DFT results

| compound | case | functional | remark | result |
|---|---|---|---|---|
| Re lattice diffusion in bcc W | - | RPBE | the same calculation in r2SCAN missed its lab check | energy of Re in the substitutional position above its ground-state configuration there 0.00 eV; relative energy of the substitutional Re–vacancy pair on W sites, referenced to the most stable Re state there 2.97 eV |
| interfacial diffusion of Re at the Mo(110)/β-Si3N4(0001) coincidence interface | periodic interface cell with 15:2 surface cells, 19.5° between the lattices, Si3N4 strain 3.6% × 1.5% | r2SCAN | this method missed its lab check; an idealized interface | energy of Re in the substitutional position above its ground-state configuration there 0.00 eV; relative energy of the substitutional Re–vacancy pair on Mo sites, referenced to the most stable Re state there 0.96 eV; E(Re interstitial or interstitialcy) − E(most stable Re state there) 0.96 eV |